ordered PtS0.5SeTe0.5 in P3m1, #156 by rVV10 => mean density of states in a window of roughly ±0.2 eV centred on EF 0.241 states/eV per atom, Hill shear modulus 22.03 GPa, Young's modulus (Voigt–Reuss–Hill average) 57.26 GPa, single-crystal elastic constant C11 127.9 GPa, single-crystal elastic constant C12 50.52 GPa, single-crystal elastic constant C13 26.98 GPa
Ti3VC2Ge2 in P3m1, #156 by DFT-r2SCAN => phonon contribution to the basal-plane electrical resistivity at 300 K 32.56 μΩ·cm, c-axis electron-phonon resistivity at 300 K 58.34 μΩ·cm, electron MFP at 300 K 4.018 nm
ordered Hg0.75Zn0.25Se0.25Te0.75 in Pmm2, #25, under biaxial strain of +1.6% in the (001) plane by HISS => V/N 31.8 Å^3/atom
CoPtNiAl3 in P4mm, #99 by MACE-MPA-0 (machine-learned potential) => Hill shear modulus 61.26 GPa, Young's modulus (Voigt–Reuss–Hill average) 165.7 GPa, single-crystal elastic constant C11 243.9 GPa, single-crystal elastic constant C12 149.6 GPa, single-crystal elastic constant C13 173.6 GPa, single-crystal elastic constant C33 207.4 GPa